First-principles data

* clean TiN(100) versus NH2/NH-terminated amorphous Si3N4 (4.3 and 4.3 nm⁻², respectively), initial uptake of trihydrido(trimethylamine)aluminium with no inhibitor, precursor supplied at 10 Pa: transition-state theory on optB88-vdW//r2SCAN+rVV10 (no better than guessing on published processes) (remark: r2SCAN+rVV10 missed its lab check on sticking probabilities; first steps on ideal surfaces, not a film's selectivity; one patch of a glass that a learned potential made; the limits are for a further step that takes 1 s or no time; the slab has a lower form; this approach missed its lab check on selectivity; uptake on TiN(100) may be too high) lower limit of log10 of the uptake rate on TiN(100) over that on Si3N4 (350 °C) -1.3, upper limit of log10 of the uptake rate on TiN(100) over that on Si3N4 (350 °C) 0.0